Calculated properties

tetragonal AlAg3La(100) surface (space group I4mm), 6.4 Å thick film
functional: r2SCAN+SOC
calculated band gap: 0.00 eV

ZrNbN (space group P4/nmm), (110) surface, 9.3 Å film
functional: HSE12s
calculated band gap: 0.00 eV